{"formula": "NaO₆RuSr₃", "sg": "R-3c", "case": "(11-20)-oriented surface", "xc": "r²SCAN", "surface energy [J/m2]": 1.01}